First-principles data

At the PBEsol+SOC level, pyrite-type palladium diantimonide shows a (1/ρ)(dρ/dT) at 300 K of 0.35 % per K, a resistivity ρ at T = 77 K of 7.1 μΩ-cm, an electrical resistivity ρ at 300 K of a 8 nm wire oriented along the most favourable of the three axes of 78 μΩ-cm, a 300 K current-weighted mean free path of conduction electrons of 11 nm, a Drude relaxation time at 300 K of 17 fs and a carrier thermal conductivity at 300 K according to the Wiedemann–Franz law of 20 W/mK.
At the DFT-r2SCAN level, Ni1 P2 W1 (#194) shows a (1/ρ)(dρ/dT) at 300 K of 0.38 % per K, a resistivity ρ at T = 77 K of 3.3 μΩ-cm, an electrical resistivity ρ at 300 K of a 8 nm wire oriented along the most favourable of the three axes of 40 μΩ-cm, a 300 K current-weighted mean free path of conduction electrons of 11 nm, a Drude relaxation time at 300 K of 18 fs and a carrier thermal conductivity at 300 K according to the Wiedemann–Franz law of 32 W/mK.